First-principles data

[r2SCAN] a Ge dangling bond (backed by two Si and one Ge) near the interface of SiO2 on relaxed Si0.75Ge0.25(001), 0.9 Å into the Si0.75Ge0.25 from interface 1, total charge +1, reaction: Ge-H + H on an anion → bare Ge + H2 (remark: one path at one site in one model; the reactants have a lower arrangement; only H's modes are counted; the same calculation in HSE06 missed its lab check): zero-point correction to the forward barrier (with hydrogen) = -0.122 eV, zero-point correction to the forward barrier (with deuterium) = -0.086 eV, zero-point correction to the reverse barrier (with hydrogen) = 0.006 eV, zero-point correction to the reverse barrier (with deuterium) = 0.004 eV, zero-point correction to the reaction energy (with hydrogen) = -0.127 eV, zero-point correction to the reaction energy (with deuterium) = -0.090 eV
[r2SCAN] Si4O5N2 on Si(001), Si dangling bond (backed by three Si, a centre of the Pb family) near the interface, 0.9 Å into the Si from interface 1, total charge 0, reaction: Si-H → bare Si + H on a nearby anion (remark: one path at one site in one model; only H's modes are counted; the same calculation in HSE06 missed its lab check): zero-point correction to the forward barrier (with hydrogen) = -0.064 eV, zero-point correction to the forward barrier (with deuterium) = -0.045 eV, zero-point correction to the reverse barrier (with hydrogen) = -0.156 eV, zero-point correction to the reverse barrier (with deuterium) = -0.110 eV, zero-point correction to the reaction energy (with hydrogen) = 0.092 eV, zero-point correction to the reaction energy (with deuterium) = 0.065 eV
[r2SCAN] regular Al-O bond near the interface of Al2O3 on cation-terminated In0.5Ga0.5As(001), 1.3 Å into the amorphous Al2O3 from interface 1, the upper cation-terminated (001) face of In0.5Ga0.5As against Al2O3, total charge 0, reaction: Al-O + H2O → Al-OH + H-O (remark: one path at one site in one model; the bonds that change differ from those named; an end point may not be fully relaxed; may include a change elsewhere in the stack; the path dips below its start; only H's modes are counted; not checked against measurements): zero-point correction to the forward barrier (with hydrogen) = -0.144 eV, zero-point correction to the forward barrier (with deuterium) = -0.102 eV, zero-point correction to the reverse barrier (with hydrogen) = -0.127 eV, zero-point correction to the reverse barrier (with deuterium) = -0.090 eV, zero-point correction to the reaction energy (with hydrogen) = -0.017 eV, zero-point correction to the reaction energy (with deuterium) = -0.012 eV
[r2SCAN] Ge dangling bond back-bonded to three Ge atoms near the GeO₂/Ge(001) interface, 1.5 Å into the Ge from interface 2, total charge +1, reaction: Ge-H → bare Ge + H in a nearby bond (remark: one path at one site in one model; more than one step, with one saddle converged; the products have a lower arrangement; a carrier stays in the bands, so the reacting atoms have another charge; only H's modes are counted; not checked against measurements): zero-point correction to the forward barrier (with hydrogen) = -0.069 eV, zero-point correction to the forward barrier (with deuterium) = -0.049 eV, zero-point correction to the reverse barrier (with hydrogen) = -0.027 eV, zero-point correction to the reverse barrier (with deuterium) = -0.019 eV, zero-point correction to the reaction energy (with hydrogen) = -0.042 eV, zero-point correction to the reaction energy (with deuterium) = -0.030 eV
[r2SCAN] Si2=N• dangling bond near the Si₂N₂O/Si(001) interface, 4.6 Å into the amorphous Si2N2O from interface 1, total charge 0, reaction: N-H → bare N + H on a nearby anion (remark: one path at one site in one model; only H's modes are counted; not checked against measurements): zero-point correction to the forward barrier (with hydrogen) = -0.121 eV, zero-point correction to the forward barrier (with deuterium) = -0.086 eV, zero-point correction to the reverse barrier (with hydrogen) = -0.149 eV, zero-point correction to the reverse barrier (with deuterium) = -0.105 eV, zero-point correction to the reaction energy (with hydrogen) = 0.028 eV, zero-point correction to the reaction energy (with deuterium) = 0.020 eV
[r2SCAN] ordinary In–O bond in the vicinity of the interface of amorphous SiO₂ on amorphous InGaZnO₄, 1.8 Å into the amorphous InGaZnO4 from interface 1, total charge 0, reaction: In-O + H2 → In-H + H-O (remark: one path at one site in one model; only H's modes are counted; not checked against measurements): zero-point correction to the forward barrier (with hydrogen) = -0.041 eV, zero-point correction to the forward barrier (with deuterium) = -0.029 eV, zero-point correction to the reverse barrier (with hydrogen) = -0.085 eV, zero-point correction to the reverse barrier (with deuterium) = -0.060 eV, zero-point correction to the reaction energy (with hydrogen) = 0.044 eV, zero-point correction to the reaction energy (with deuterium) = 0.031 eV
[r2SCAN] Si dangling bond with two Si and one O back bonds near the Si(001)/HfO₂ interface, 0.6 Å into the Si from interface 2, the lower (001) face of Si against HfO2, total charge 0, reaction: Si• + NH3 → Si-NH2 + H (remark: one path at one site in one model; the bonds that change differ from those named; the released atom ends up bonded, not free; only H's modes are counted; not checked against measurements): zero-point correction to the forward barrier (with hydrogen) = -0.237 eV, zero-point correction to the forward barrier (with deuterium) = -0.167 eV, zero-point correction to the reverse barrier (with hydrogen) = -0.062 eV, zero-point correction to the reverse barrier (with deuterium) = -0.044 eV, zero-point correction to the reaction energy (with hydrogen) = -0.175 eV, zero-point correction to the reaction energy (with deuterium) = -0.123 eV
[r2SCAN] (Si2Ga)≡N• dangling bond near the Si₃N₄/polar GaN interfaces, 1.1 Å into the amorphous Si3N4 from interface 1, the Ga face, (0001), of GaN against Si3N4, total charge 0, reaction: N• + H2 → N-H + H (remark: one path at one site in one model; the released atom ends up bonded, not free; the products have a lower arrangement; only H's modes are counted; not checked against measurements): zero-point correction to the forward barrier (with hydrogen) = -0.014 eV, zero-point correction to the forward barrier (with deuterium) = -0.010 eV, zero-point correction to the reverse barrier (with hydrogen) = -0.001 eV, zero-point correction to the reverse barrier (with deuterium) = -0.001 eV, zero-point correction to the reaction energy (with hydrogen) = -0.013 eV, zero-point correction to the reaction energy (with deuterium) = -0.010 eV
[r2SCAN] host-network oxygen near the interface of a-InGaZnO₄ covered by a-HfO₂, 6.5 Å into the amorphous InGaZnO4 from interface 2, total charge +1, reaction: O-H → H on another O, sought towards the channel's middle (remark: one path at one site in one model; only H's modes are counted; not checked against measurements): zero-point correction to the forward barrier (with hydrogen) = -0.142 eV, zero-point correction to the forward barrier (with deuterium) = -0.100 eV, zero-point correction to the reverse barrier (with hydrogen) = -0.133 eV, zero-point correction to the reverse barrier (with deuterium) = -0.094 eV, zero-point correction to the reaction energy (with hydrogen) = -0.008 eV, zero-point correction to the reaction energy (with deuterium) = -0.006 eV
[r2SCAN] a regular Si-O bond near the interface of SiO2 on the polar faces of 4H-SiC, 0.1 Å into the amorphous SiO2 from interface 1, the Si face, (0001), of 4H-SiC against SiO2, total charge 0, reaction: Si-O + H2 → Si-H + H-O (remark: one path at one site in one model; the reactants have a lower arrangement; only H's modes are counted; not checked against measurements): zero-point correction to the forward barrier (with hydrogen) = -0.045 eV, zero-point correction to the forward barrier (with deuterium) = -0.032 eV, zero-point correction to the reverse barrier (with hydrogen) = -0.136 eV, zero-point correction to the reverse barrier (with deuterium) = -0.096 eV, zero-point correction to the reaction energy (with hydrogen) = 0.090 eV, zero-point correction to the reaction energy (with deuterium) = 0.064 eV
[r2SCAN] an O vacancy near the interface of amorphous Al2O3 on amorphous InGaZn4O7, 1.4 Å into the amorphous InGaZn4O7 from interface 2, total charge 0, reaction: the O vacancy + H2 → 2 H on its cations (remark: one path at one site in one model; the reactants have a lower arrangement; only H's modes are counted; not checked against measurements): zero-point correction to the forward barrier (with hydrogen) = -0.105 eV, zero-point correction to the forward barrier (with deuterium) = -0.075 eV, zero-point correction to the reverse barrier (with hydrogen) = -0.039 eV, zero-point correction to the reverse barrier (with deuterium) = -0.027 eV, zero-point correction to the reaction energy (with hydrogen) = -0.067 eV, zero-point correction to the reaction energy (with deuterium) = -0.047 eV
[r2SCAN] DB_Si (Ge2O back-bond configuration) near the Si₀.₇₅Ge₀.₂₅(001)/SiO₂/HfO₂ interface (Si₀.₇₅Ge₀.₂₅ at the in-plane lattice constant of Si), 0.4 Å into the Si0.75Ge0.25 from interface 4, the lower (001) face of Si0.75Ge0.25 against SiO2, total charge 0, reaction: among the atoms of Si-H + HCl, a step that breaks Si-H, O-H and Hf-Cl and forms Si-Cl and H-H (remark: one path at one site in one model; a more direct path may be much lower; the products have a lower arrangement; only H's modes are counted, with one too many at the saddle; not checked against measurements): zero-point correction to the forward barrier (with hydrogen) = -0.162 eV, zero-point correction to the forward barrier (with deuterium) = -0.115 eV, zero-point correction to the reverse barrier (with hydrogen) = -0.014 eV, zero-point correction to the reverse barrier (with deuterium) = -0.010 eV, zero-point correction to the reaction energy (with hydrogen) = -0.148 eV, zero-point correction to the reaction energy (with deuterium) = -0.105 eV
[r2SCAN] ordinary Zn–O bond in the vicinity of the interface of amorphous HfO₂ on amorphous InGaZn₄O₇, 1.9 Å into the amorphous InGaZn4O7 from interface 2, total charge 0, reaction: Zn-O + H2O → Zn-OH + H-O (remark: one path at one site in one model; only H's modes are counted; not checked against measurements): zero-point correction to the forward barrier (with hydrogen) = -0.017 eV, zero-point correction to the forward barrier (with deuterium) = -0.012 eV, zero-point correction to the reverse barrier (with hydrogen) = -0.005 eV, zero-point correction to the reverse barrier (with deuterium) = -0.003 eV, zero-point correction to the reaction energy (with hydrogen) = -0.013 eV, zero-point correction to the reaction energy (with deuterium) = -0.009 eV
[r2SCAN] oxygen vacancy near the a-La₂O₃/a-SiO₂ interface, 1.8 Å into the amorphous La2O3 from interface 1, total charge +1, reaction: H in the O vacancy → the vacancy + H on a nearby anion (remark: one path at one site in one model; a lower spin state wasn't relaxed; only H's modes are counted; not checked against measurements): zero-point correction to the forward barrier (with hydrogen) = -0.006 eV, zero-point correction to the forward barrier (with deuterium) = -0.004 eV, zero-point correction to the reverse barrier (with hydrogen) = -0.165 eV, zero-point correction to the reverse barrier (with deuterium) = -0.117 eV, zero-point correction to the reaction energy (with hydrogen) = 0.159 eV, zero-point correction to the reaction energy (with deuterium) = 0.112 eV
[r2SCAN] near-interface Si dangling bond backed by three C, Al₂O₃ on 4H-SiC(0001), 0.9 Å into the 4H-SiC from interface 1, the Si face, (0001), of 4H-SiC against Al2O3, total charge +1, reaction: Si-H + H on an anion → bare Si + H2 (remark: one path at one site in one model; the end was held apart, and is no minimum; the H2 is bound to the site; a doubtful saddle; no saddle lies above both ends; only H's modes are counted; the same calculation in HSE06 missed its lab check): zero-point correction to the forward barrier (with hydrogen) = -0.125 eV, zero-point correction to the forward barrier (with deuterium) = -0.089 eV, zero-point correction to the reverse barrier (with hydrogen) = 0.000 eV, zero-point correction to the reverse barrier (with deuterium) = 0.000 eV, zero-point correction to the reaction energy (with hydrogen) = -0.125 eV, zero-point correction to the reaction energy (with deuterium) = -0.089 eV
[r2SCAN] model 3 of the SiO₂/Si(001) interface, Si dangling bond (backed by three Si, a model of the Pb1 centre) near the interface, 1.0 Å into the Si from interface 1, total charge 0, reaction: Si-H → bare Si + H in a nearby bond (remark: one path at one site in one model; only H's modes are counted; the same calculation in HSE06 missed its lab check): zero-point correction to the forward barrier (with hydrogen) = -0.065 eV, zero-point correction to the forward barrier (with deuterium) = -0.046 eV, zero-point correction to the reverse barrier (with hydrogen) = -0.050 eV, zero-point correction to the reverse barrier (with deuterium) = -0.035 eV, zero-point correction to the reaction energy (with hydrogen) = -0.016 eV, zero-point correction to the reaction energy (with deuterium) = -0.011 eV